[r2SCAN meta-GGA] Ta₂C (space group P-3m1), Ti impurity, chemical potentials bounded by the elemental phases or spontaneous vacancy formation, competing compounds not considered (remark: this method missed its lab check): equilibrium activation energy for diffusion by the Ta vacancy mechanism, relative to its most stable site (Ta-rich limit) = 8.75 eV, equilibrium activation energy for diffusion by the Ta vacancy mechanism, relative to its most stable site (C-rich limit) = 7.65 eV